- orthorhombic BiIO2Sr [Cmcm]: r2SCAN's harmonic phonons band gap shift due to zero-point motion in a fixed cell, with phonons from r2SCAN -298 meV, fixed-cell band-gap renormalisation at 300 K using r2SCAN phonons -386 meV
- trigonal CoH6K2Li [P-3m1]: r2SCAN's harmonic phonons band gap shift due to zero-point motion in a fixed cell, with phonons from r2SCAN -714 meV, fixed-cell band-gap renormalisation at 300 K using r2SCAN phonons -904 meV
- monoclinic HgO6Sr2W [P2_1/c]: r2SCAN's harmonic phonons band gap shift due to zero-point motion in a fixed cell, with phonons from r2SCAN -336 meV, fixed-cell band-gap renormalisation at 300 K using r2SCAN phonons -391 meV
- rhombohedral HgO2Sr [R-3m]: r2SCAN's harmonic phonons band gap shift due to zero-point motion in a fixed cell, with phonons from r2SCAN -316 meV, fixed-cell band-gap renormalisation at 300 K using r2SCAN phonons -502 meV